Computed values

compound	case	theory	remark	isotropic component of the ¹⁷⁷Hf hyperfine tensor [MHz]	b(¹⁷⁷Hf) in A∥ = a + 2b [MHz]
baddeleyite-type HfO2	substitutional tungsten on the hafnium site, charge +1, spin 1/2, about C1 symmetry, nucleus: Hf with 7 O at 2.04 to 2.23 Å, 3.42 Å from the atom with the most spin	DD-PBE0 on HSE06 geometries	hardly checked against measurements for such a metal; the isotropic part lacks core polarization	26.8	1.03